Calculated properties

PbCu2GeS4 (I-42m) by r2SCAN → absolute value of eQV_zz/h at the sulfur nucleus 19.7 MHz, highest S NQR frequency 10.0 MHz
Na4Pu3MoN8 (Cm, monoclinic) by r2SCAN → n(Pu 6d) per atom summed over filled states 1.7, plutonium 6d band centre (filled states only, valence band top at zero) -3.50 eV, n(Pu 5f) per atom summed over filled states 5.0, plutonium 5f band centre (filled states only, valence band top at zero) -1.49 eV, n(Mo 4d) per atom summed over filled states 3.8, molybdenum 4d band centre (filled states only, valence band top at zero) -4.31 eV
Tl3Mn2NpSe6 (C2/m, monoclinic) by r²SCAN+rVV10 → E_f -0.90 eV/atom
La8Si5Sb (I-4, tetragonal) by r2SCAN → EFG V_zz (Sb) 6.17 ×10²¹ V/m², asymmetry parameter of the electric field gradient at Sb 0.00, absolute value of eQV_zz/h at the antimony nucleus 81.0 MHz, highest Sb NQR frequency 24.3 MHz
Ra(IO3)2 (C2/c) by r2SCAN → n(I 5p) per atom summed over filled states 2.3, iodine 5p band centre (filled states only, valence band top at zero) -4.57 eV, n(O 2p) per atom summed over filled states 5.0, oxygen 2p band centre (filled states only, valence band top at zero) -1.81 eV
Bi3(Se2O5)(SeO3)3F (P2_1, monoclinic) by r²SCAN shifted to the HSE06 gap with spin–orbit coupling → refractive index at 589 nm in a direction 30° from the a axis 2.05, n_b(589 nm) 2.07, refractive index at 589 nm at 37° to the c axis 2.09
K2CeUN4 (P2/m, monoclinic) by r2SCAN → m*_DOS (electrons) 4.9 m0, effective density of states in the conduction band at 300 K 2.7e+20 cm⁻³, splitting between the lowest and second-lowest conduction bands 0.17 eV, hole effective mass m_p* 1.5 m0, valence-band density-of-states effective mass 2.1 m0, effective DOS N_v (T = 300 K) 7.5e+19 cm⁻³
VMn4Zn10 (C2/m) by r2SCAN → calculated band gap E_g 0.00 eV
MnTiO3 (Pnma, orthorhombic) by r²SCAN+U → B/G 1.97, longitudinal wave speed c_L 8.43 km/s, transverse sound velocity 4.64 km/s, average sound velocity 5.17 km/s, θ_D 707 K, lower limit of lattice thermal conductivity 2.1 W/mK
SrIr2Zn9 (I4_1/amd, tetragonal) by r2SCAN → real part of the relative permittivity at 633 nm -7.5, imaginary part of the relative permittivity at 633 nm 16
Tl2Ag2ThTe4 (C2/m, monoclinic) by r²SCAN+rVV10 → Ag–Te nearest-neighbor distance 2.82 Å, Th–Te nearest-neighbor distance 3.14 Å, Tl–Te nearest-neighbor distance 3.39 Å
Bi3SbSe6 (P2_1/m, monoclinic) by r²SCAN+rVV10 shifted to the HSE06 gap → n_c(589 nm) 4.45, refractive index n at 589 nm for polarisation normal to (100) 5.27, n_b(589 nm) 5.43
orthorhombic SiP2 (Pnma, orthorhombic) by r²SCAN+rVV10 → bulk modulus 32 GPa [lab value: SiP2 (phase not stated): bulk modulus 128.4 GPa (298 K)]
Sr3Rh4Si4 (I-43m, cubic) by r2SCAN → imaginary part of the interband dielectric function at 3 eV 9.6, imaginary part of the interband dielectric function at 5 eV 6.7
ordered Ba0.25Sr0.25Ca0.5Se (P2/m, monoclinic) by r²SCAN+rVV10 → convex hull distance ΔE_hull 34 meV atom⁻¹, cohesive energy (E_coh) 4.76 eV/atom, crystal density 4.38 g cm⁻³
SrY3Rh8 (R3m, rhombohedral) by r2SCAN → hyperbolic window width 0.00 eV, average interband ε₂ between 800 and 2500 nm 56
Sc6MnAl2 (P-62m, hexagonal) by r2SCAN → plasma frequency ω_p 2.43 eV, RMS Fermi velocity 2.30 ×10⁵ m/s, figure of merit ρ_0λ 23.5 ×10⁻¹⁶ Ω m², lowest Drude plasma frequency 1.32 eV, maximum plasma energy ħω_p 3.77 eV, product of resistivity and electron mean free path along the most favourable axis 11.3 ×10⁻¹⁶ Ω m²
ZrTiAl (Cmcm, orthorhombic) by r2SCAN → Ti–Al nearest-neighbor distance 2.76 Å, Zr–Ti nearest-neighbor distance 2.92 Å
ScHf2Ru4Al (R-3m) by r2SCAN → modulus of elasticity in shear 85.0 GPa, elastic modulus 223 GPa, transverse contraction ratio 0.31, crystal density 10.9 g cm⁻³, incompressibility K 195 GPa, A^U 0.28
Na2CuP4O12 (C2/c) by r²SCAN+U → convex hull distance ΔE_hull 0.0 meV atom⁻¹, crystal density 2.91 g cm⁻³
Sr2MgS3 (Pnma, orthorhombic) by r2SCAN → Mg–S nearest-neighbor distance 2.41 Å, Sr–S nearest-neighbor distance 2.96 Å
NiMn2O4 (Imma) by HSE06 → max. abs. magnetic moment per Mn atom (within atomic spheres) 3.94 Bohr magnetons, max. abs. magnetic moment per Ni atom (within atomic spheres) 1.67 Bohr magnetons
Rb4CaCl6 (R-3c, rhombohedral) by r²SCAN+rVV10 → average Bader charge of Rb 0.86 e, average Bader charge of Ca 1.57 e, average Bader charge of Cl -0.84 e
C18H12N4 (P-1) by r²SCAN with spin–orbit coupling → spin-orbit-induced spin splitting in the valence band 0.00 meV, linear spin-splitting coefficient for holes 0.00 eV Å, CB spin splitting 0.00 meV, coefficient α of the linear-in-k spin splitting in the conduction band 0.00 eV Å